{"formula": "bare W(110) as against amorphous SiO2 with 4.1 × 10¹⁴ OH/cm²", "case": "initial uptake of HfI4 after the inhibitor (dimethylamino)trimethylsilane (100 Pa; a layer with a one-molecule gap in each cell wherever it stays), precursor partial pressure 10 Pa", "xc": "transition-state theory on optB88-vdW//r²SCAN+rVV10 (no better than guessing on published processes)", "remark": "r2SCAN+rVV10 missed its lab check on sticking probabilities; first steps on ideal surfaces, not a film's selectivity; one patch of a glass that a learned potential made; the reference surface relaxed to a lower form; the slab has a lower form; this approach missed its lab check on selectivity; uptake on SiO2 may be too high; uptake on W(110) may be too high", "log10 of the uptake rate on W(110) over that on SiO2 (150 °C)": 2.3, "log10 of the uptake rate on W(110) over that on SiO2 (250 °C)": 2.8}